* C6I2F4 [P21/c]: r2SCAN+rVV10 electron band mass 1.10 mₑ
* LaYCu2O2S2 [P4mm]: r2SCAN calculated minimum vertical gap between the valence and conduction bands 1.93 eV
* Na2PdSeS [Cmc21]: r2SCAN shifted to the HSE06 gap refractive index for 589 nm light polarised parallel to the a-axis 3.42, refractive index n along [010] at λ = 589 nm 2.47, c-axis refractive index at 589 nm 2.82
* Pd8Al2Sb [C2/m]: r2SCAN elastic stiffness constant C44 59.6 GPa, elastic stiffness constant C55 26.0 GPa, elastic stiffness constant C66 61.0 GPa, elastic stiffness constant C15 -1.8 GPa, elastic stiffness constant C25 4.9 GPa, elastic stiffness constant C35 -1.5 GPa
* ZnGaAlTe3Se [P1]: r2SCAN+rVV10 shifted to the HSE06 gap long-wavelength refractive index 2.77, optical permittivity ε_opt 7.66, n at 589 nm 3.08, Δn (long-wavelength limit) 0.062, birefringence (λ = 589 nm) 0.142, threshold energy for direct absorption of 1 per micrometer 2.54 eV
* CsPt2B2 [C2/m]: r2SCAN mean Bader charge on cesium atoms 0.78 e, mean Bader charge on platinum atoms -0.51 e, mean Bader charge on boron atoms 0.12 e
* bismuth tantalate [I41/a]: r2SCAN electric field gradient (EFG) V_zz at bismuth nuclei -0.32 ×10²¹ V/m², Bi quadrupolar asymmetry parameter η_Q 0.00, unsigned quadrupole coupling constant (QCC) of Bi 3.26 MHz, highest Bi NQR frequency 0.543 MHz, electric field gradient (EFG) V_zz at tantalum nuclei 17.6 ×10²¹ V/m², Ta quadrupolar asymmetry parameter η_Q 0.00
* AcThTe6 [Amm2]: r2SCAN+rVV10 plasma energy ħω_p 5.52 eV, root-mean-square Fermi velocity 13.5 ×10⁵ m/s, ρ_0λ product 21.9 ×10⁻¹⁶ Ω m², smallest intraband plasma frequency 0.23 eV, plasma frequency along the direction where it is highest 6.76 eV, best-axis ρλ 14.6 ×10⁻¹⁶ Ω m²